First-principles data

Q: What does r2SCAN on HSE06 geometries give for the sulfur–copper complex (S$_{\mathrm{O}}$–Cu$_{\mathrm{i}}$) in alpha-quartz SiO$_2$ (space group P3$_2$21, #154) (charge 0, spin 1/2, about C1 symmetry, nucleus: Si with 3 O at 1.63 to 1.66 Å, 1 Cu at 2.26 Å and 1 S at 2.42 Å, 2.26 Å from the atom with the most spin) (remark: this charge is never the stable one; the isotropic part lacks core polarization)?
A: The Fermi-contact hyperfine coupling a for silicon-29 is -347 MHz and the axial spin-dipolar term b of the ²⁹Si A-tensor (A∥ = a$_{iso}$ + 2b) is -19.7 MHz.

Task: estimate the rev-vdW-DF2 result for Ru(CH3)Cp(CO)2 adsorbed on Ru(0001) precovered with 6.3 CH3 per nm² (1.59 nm² cell) (remark: this method missed its lab check on clean surfaces; the layer rearranges into a higher form than its reference, and a lower one may exist; the search may have missed a lower arrangement of the layer).
Answer: energy of adsorption (negative = exothermic) -1.22 eV

Task: estimate the DD-PBE0 on HSE06 geometries result for the manganese interstitial in zinc-blende SiGe (space group F$\bar{4}$3m, #216) (an ordered alloy, charge +2, spin 5/2, about Td symmetry, nucleus: Mn with 4 Si at 2.51 to 2.52 Å and 6 Ge at 2.83 Å, part of the defect and with the most spin) (remark: not checked against measurements).
Answer: C$_Q$(⁵⁵Mn) 0.00 MHz

Q: What does RPBE give for a 6-atom Pd cluster on bare TaC(100) (unreacted with the surface) (remark: the same calculation in r2SCAN+rVV10 missed its lab check)?
A: The energy difference between heaped or upright and flat-lying structures (former minus latter) is 0.03 eV.

Q: What does RPBE//rev-vdW-DF2 give for the reaction Rh(EtCp)(CO)2* + O* → Rh(CO)2* + cyclo[C(CH2CH3)(O)CHCHCHCH]* on Rh(111) precovered with 7.6 O per nm² (1.57 nm² cell) (remark: the layer rearranges into a higher form than its reference, and a lower one may exist; the layer has a lower arrangement that the search missed; the barrier may be too high, as the path starts above the reactants' lowest state; the search may have missed a lower arrangement of the layer; the path may rise further; the barrier may be too low, as DFT didn't follow the whole path; a lower path may have been missed; only an estimate, as no saddle converged)?
A: The activation energy relative to the separately adsorbed reactants is 3.41 eV.

Task: estimate the HSE06 on r2SCAN+rVV10 geometries result for Ti-doped polar orthorhombic HfO$_2$ (Pca2₁) with Ti on 12.5% of cation sites ((001) film at 0% biaxial strain, one quasi-random Hf28Ti4O64 cell, uniform polarization reversal with oxygen crossing the cation planes, through Pbcm) (remark: not checked against measurements).
Answer: polarization switching barrier 163.6 meV per formula unit

Q: What does LAK ΔSCF on r2SCAN geometries give for an O atom (of a hydroxyl; neighbours Zn at 2.12 Å (which has 4 O), In at 2.13 Å (5 O), In at 2.25 Å (6 O); H at 1.023 Å; 1.02 Å from the defect) at interstitial H (charge +1; as a hydroxyl; nearest metals In at 2.6 Å, In at 2.7 Å, In at 2.7 Å, Zn at 2.8 Å and In at 2.9 Å) in amorphous In-Zn mixed oxide with a molar In-to-Zn ratio of 2:1 (remark: a learned potential made the glass; includes a lasting rearrangement of the glass; without the cell's charged background, about 0.2 eV higher per unit of positive charge)?
A: The O 1s XPS binding energy shift vs. the mean over O atoms in the defect-free film is 1.50 eV.

Task: estimate the r2SCAN meta-GGA result for an In atom (bonded to 5 O; 3.78 Å from the defect) at interstitial H (charge -1; as a hydroxyl; nearest metals Ga at 2.3 Å, Ga at 2.6 Å, In at 2.6 Å, Ga at 2.7 Å and In at 2.7 Å) in amorphous In-Ga mixed oxide with a molar In-to-Ga ratio of 1:1 (remark: not checked against measurements; a learned potential made the glass; metals trap two of the electrons, and in HSE06 such forms are almost never as stable as charge +1; includes a lasting rearrangement of the glass; without the cell's charged background, about 0.2 eV higher per unit of positive charge; with the core hole its sign may differ).
Answer: initial-state In 1s core-level binding energy shift relative to the In average in the defect-free film -0.02 eV and defect-induced initial-state shift in the In 1s binding energy of the same atom 0.14 eV

Task: estimate the DD-PBE0 result for F interstitial in amorphous In-Ga-Zn-O (In:Ga:Zn = 2:1:1) (at a site where it rests at charge -1 as a fluoride ion, with F bonded to In at 2.22 Å, In at 2.23 Å, Fermi level at the conduction band minimum, against ½F2) (remark: a learned potential made the glass; not checked against measurements; one site in one model).
Answer: energy required to form the defect in charge state -1 -3.52 eV

Task: estimate the r2SCAN meta-GGA result for antipolar Pbca-HfO$_2$ with 12.5% of the host cations replaced by scandium and 3.12% of the oxygen sites left vacant to compensate (clamped to the polar phase's (001) plane at +2% biaxial strain, in its own lowest orientation, one quasi-random Hf28Sc4O62 cell) (remark: not checked against measurements).
Answer: ΔE relative to the polar Pca2_1 film -19.5 meV per formula unit

Q: What does DD-PBE0 on HSE06 geometries give for the oxygen–zirconium complex (O$_{\mathrm{N}}$–Zr$_{\mathrm{Al}}$) in AlN (charge -1, spin 1/2, about Cs symmetry, nucleus: Zr with 1 O at 2.11 Å and 4 N at 2.11 to 2.80 Å, part of the defect and with the most spin)?
A: The net spin within the atom's Voronoi cell is 0.503 electrons.

Task: estimate the RPBE//rev-vdW-DF2 result for the elementary step RuCl(CO)$_3$* → RuCl(CO)$_2$* + CO* on RuAl(110) with mixed Al/Ru termination (remark: the top lies below the separated reactants or products).
Answer: activation energy from the adsorbed reactant -0.05 eV

Q: What does r2SCAN meta-GGA give for the indium–lithium complex (In$_{\mathrm{Ga}}$–Li$_{\mathrm{Ga}}$) in GaN (charge -2, Cs symmetry, local vibrational mode: the 3rd highest of 9, mostly of atoms other than the defect's Li) (remark: may lie within the host's longitudinal optical band)?
A: The fraction of the mode's kinetic energy on one N atom 2.02 Å from the defect Li atom is 0.37, the fractional contribution to the mode's kinetic energy from the larger contributor of 2 nitrogen atoms 2.03 Å from the defect's lithium is 0.20, the kinetic energy distribution (KED) fraction for the more weakly contributing of 2 N atoms located 2.03 Å from the defect Li is 0.07 and the fraction of the mode's kinetic energy on one N atom 1.99 Å from the defect Li atom is 0.03.

Task: estimate the r2SCAN+rVV10 on rev-vdW-DF2 geometries result for an ordered monolayer of the carboxylic acid C7HF5O2 (R-COOH → RCOO* + ½ H2, R = pentafluorophenyl) on bare Ir(111) surface (3.93 molecules per nm², 2 per cell) (remark: not checked against measurements).
Answer: work function of the surface without the monolayer 5.64 eV

Task: estimate the optB86b-vdW result for a single ZrS$_2$ sheet on a polar monolayer Ga$_2$Se$_3$ substrate of the α-In$_2$Se$_3$ structure type (1×1 on 1×1 cells, the polar layer strained to fit, the polar layer's dipole towards ZrS2, which lies on its fourfold side) (remark: not checked against measurements; rough, as the gap is nearly or fully closed).
Answer: vacuum-to-vacuum electrostatic potential step (top minus bottom) 0.347 V

Task: estimate the DD-RSH-CAM result for a substitutional erbium impurity at the magnesium site in MgZnSe$_2$ (space group P$\bar{4}$m2, #115) (an ordered alloy) (remark: a charge may not be stable; a further charge may be stable; this method missed its lab check).
Answer: lowest stable net charge -1 e

Task: estimate the r2SCAN meta-GGA result for the carbon–vacancy complex (C$_{\mathrm{i}}$–V$_{\mathrm{Al}}$) in Al$_5$W (space group P6$_3$22, #182) (vacancy on the 6g Al site).
Answer: ΔV$_{rel}$, 216-site supercell 3.3 Å^3, shortest defect–W distance 1.96 Å and d(C–vac) 1.93 Å

Task: estimate the r2SCAN on HSE06 geometries result for the carbon–lanthanum complex (C$_{\mathrm{O}}$–La$_{\mathrm{Al}}$) in α-Al$_2$O$_3$ (charge -1, spin 1/2, about C1 symmetry, nucleus: O with 4 Al at 1.85 to 1.95 Å, 2.67 Å from the atom with the most spin) (remark: in a test radical the isotropic part was over 25% off the all-electron value).
Answer: a$_{iso}$(¹⁷O) -21.5 MHz and anisotropic ¹⁷O hyperfine coupling constant b (A∥ = a + 2b) -3.82 MHz

Task: estimate the TASK result for W on Ga's site with added H near the interface of amorphous Al2O3 on amorphous InGa3Zn2O8 (6.4 Å into the amorphous InGa3Zn2O8 from interface 1) (remark: one site in one model; the glass itself may hold the carrier; includes a wider rearrangement of the stack; an unsure charge correction; not checked against measurements).
Answer: (+4/+3) charge transition level above the VBM of amorphous InGa$_3$Zn$_2$O$_8$ 1.84 eV

Task: estimate the rev-vdW-DF2//r2SCAN+rVV10 result for the reaction O-SnBr3* + H2O → O-SnBr2(OH)* + HBr (co-reactant's ligand exchange; following O-H* + SnBr4 → O-SnBr3* + HBr; the grafted Sn is bonded to one O and one OH of the surface) on hydroxylated rutile-phase SnO$_2$(110) bearing 4.7 terminal and 4.7 bridging OH groups per nm² (1.29 nm² cell) (remark: not checked against measurements; sensitive to the slab's thickness).
Answer: precursor-state adsorption energy before reaction (negative = bound) -0.64 eV, overall reaction energy, from separated reactants to separated products 0.48 eV, reaction energy to the adsorbed product state, referenced to the separated reactants, before desorption 0.22 eV and product desorption energy 0.27 eV

Q: What does r2SCAN on HSE06 geometries give for interstitial Ru in 4H-SiC (space group P63mc) (4H polytype, charge -1, spin 1/2, about C1 symmetry, nucleus: Si with 4 C at 1.86 to 2.01 Å and 1 Ru at 2.28 Å, 2.28 Å from the atom with the most spin)?
A: The net spin within the atom's Voronoi cell is 0.006 electrons.

Q: What does r2SCAN ΔSCF give for an O atom (neighbours Zn at 1.94 Å (which has 4 O), In at 2.04 Å (4 O), In at 2.10 Å (5 O); 3.88 Å from the defect) at interstitial H (charge -1; as H on metal; nearest metals Zn at 1.7 Å, In at 1.8 Å, Zn at 2.7 Å, Zn at 2.8 Å and Zn at 3.0 Å) in amorphous In-Ga-Zn-O (In:Ga:Zn = 2:1:3) (remark: not checked against measurements; a learned potential made the glass; usually not the lowest form at this charge; includes a lasting rearrangement of the glass; without the cell's charged background, about 0.2 eV higher per unit of positive charge)?
A: The O 1s XPS binding energy shift vs. the mean over O atoms in the defect-free film is -0.48 eV.

Q: What does DD-PBE0 on HSE06 geometries give for Al on Si's site next to F on O's site in HfSiO4 (space group I41/amd) (charge -1, spin 1/2, about Cs symmetry, nucleus: Si with 4 O at 1.60 to 1.63 Å, 3.6 Å from the atom with the most spin) (remark: this charge is never the stable one; the isotropic part lacks core polarization)?
A: The Fermi-contact hyperfine coupling a for silicon-29 is -0.47 MHz and the axial spin-dipolar term b of the ²⁹Si A-tensor (A∥ = a$_{iso}$ + 2b) is -1.03 MHz.

Q: What does RPBE on r2SCAN geometries give for Pt_Ru substitutional defect in amorphous Ru$_{37}$Ta$_{37}$N$_{26}$ (mean over sites) (remark: not checked against measurements; a learned potential made the glass; only 2 sites gave a value; sites were chosen for an easy hop of the host's atom)?
A: The E$_m$ (hop into adjacent Ru vacancy) is 1.00 eV.